Computed values

Crystal & Case & Theory & Remark & log K for binding at 25 °C \\
\hline
complex formation in aqueous solution according to [Cu(H2O)4]⁺ + C2H3N3 ⇄ [Cu(C2H3N3)(H2O)2]⁺ + 2 H2O & ligand, in any protonation state: 1,2,4-triazole & ωB97M-V/SMD//B3LYP-D4 with 12 explicit outer waters plus a DLPNO-CCSD(T) correction found without them & the same calculation in ωB97M-V/SMD missed its lab check; the method's mean absolute error on like measurements is 2.3 log units; a structure keeps a stray imaginary mode & 6.6 \\